hybrid DFT (HSE06) predicts that an O-containing As vacancy near the interface of Al2O3 on an As-terminated GaAs(001) surface (interface 1 (Al2O3 on the upper As-terminated GaAs(001) face), 0.7 Å into the GaAs) (remark: one site in one model) has an integrated spin density in charge state -1 of 0.00 μ_B, a minimum bond length at the O atom (O–Al bond), charge state -1 of 1.703 Å and an intrinsic atomic orbital charge, O atom, q = -1 of -0.97 e.
hybrid DFT (HSE06) gives near-interface O interstitial in the m-HfO2(001)/a-SiO2 stack (2.3 Å into the monoclinic HfO2 from interface 2, bonded to 3 Hf at charge 0, bonded to 3 Hf at charge -2) (remark: one site in one model; the defect moves or rebonds away from this site) an integrated spin density in charge state 0 of 0.00 μ_B, a minimum bond length at the O atom (O–Hf bond), charge state 0 of 2.025 Å and an intrinsic atomic orbital charge, O atom, q = 0 of -0.75 e.
hybrid DFT (HSE06) gives interstitial O near the interface of SiO2 on the polar faces of Al0.25Ga0.75N (5.7 Å into the amorphous SiO2 from interface 2, the N face, (000-1), of Al0.25Ga0.75N against SiO2, bonded to 1 O + 1 Si at charge +1, bonded to 1 Ga + 1 Si at charge -2) (remark: one site in one model) an integrated spin density in charge state 0 of 0.00 μ_B, a shortest bond distance from the O atom, to a neighboring O, charge state 0 of 1.443 Å and an intrinsic atomic orbital charge, O atom, q = 0 of -0.51 e.
hybrid DFT (HSE06) predicts that an O vacancy near the interface of amorphous La2O3 on amorphous SiO2 (3.3 Å into the amorphous SiO2 from interface 1, at a site bonded to 2 Si) (remark: one site in one model) has an integrated spin density in charge state +2 of 0.00 μ_B and a shortest Si···Si separation across the vacancy, charge state +2 of 4.53 Å.
hybrid DFT (HSE06) predicts that substitutional CH on the Se site in freestanding single-layer 1T-ZrSe2 (remark: such sites, shapes and spins missed their lab check) has a total spin moment, charge state +1 of 0.0 μ_B and a total spin moment, charge state -1 of 0.0 μ_B.
hybrid DFT (HSE06) predicts that defect complex of an oxygen vacancy and an added hydrogen atom near the a-ZrO2/a-Al2O3 heterointerface (d_int = 0.1 Å (in a-Al2O3, from interface #1)) (remark: one site in one model; the passivant doesn't stay bonded at the defect) has an integrated spin density in charge state +2 of 1 μ_B, a minimum bond length at the H atom (H–O bond), charge state +2 of 0.972 Å, an intrinsic atomic orbital charge, H atom, q = +2 of 0.40 e and a max. Hirshfeld spin per atom (Zr, q = +2) of 0.35 μ_B.
hybrid DFT (HSE06) predicts that an O vacancy with 2 N in place of 2 O beside it near the interface of amorphous Al2O3 on ZnO(11-20) (0.5 Å into the amorphous Al2O3 from interface 1) (remark: one site in one model) has an integrated spin density in charge state +1 of 1 μ_B and a max. Hirshfeld spin per atom (N, q = +1) of 0.78 μ_B.
HSE06+D3(BJ) predicts that an O vacancy near the a-SiO2/monolayer-MoS2 interface (a-SiO2 side, 3.5 Å from interface 2, site with 2 Si nearest neighbors) (remark: one site in one model) has an integrated spin density in charge state +1 of 1 μ_B, a shortest Si···Si separation across the vacancy, charge state +1 of 4.47 Å and a max. Hirshfeld spin per atom (Si, q = +1) of 0.67 μ_B.
hybrid DFT (HSE06) predicts that a Si vacancy near the interface of SiO2 on 4H-SiC(11-20) (5.3 Å into the 4H-SiC from interface 1, at a site bonded to 4 C) (remark: one site in one model; the defect moves or rebonds away from this site) has an integrated spin density in charge state 0 of 2 μ_B, a shortest C···C separation across the vacancy, charge state 0 of 1.56 Å and a max. Hirshfeld spin per atom (C, q = 0) of 0.48 μ_B.
HSE06-D3(BJ) on r2SCAN+rVV10 geometries gives one Si atom on freestanding O-doped porous graphene (one C₆ ring removed, O substituting for the 6 rim atoms) (at the maximum of the minimum-energy path through the sheet) (remark: bonds of the sheet break open) a total magnetic moment of 2 μ_B.
rev-vdW-DF2 on r2SCAN+rVV10 geometries gives one F atom on free-standing monolayer h-BN with a single B vacancy whose 3 rim atoms are replaced by O (where it lands) a total magnetic moment of 1 μ_B.
HSE06+D3(BJ) gives a V_S carrying 2 extra F atoms near the amorphous Al2O3/single-layer MoS2 interface (1.5 Å from interface 1 in monolayer MoS2) (remark: one site in one model; its depth differs with its charge) an integrated spin density in charge state -1 of 1 μ_B and a max. Hirshfeld spin per atom (Mo, q = -1) of 0.79 μ_B.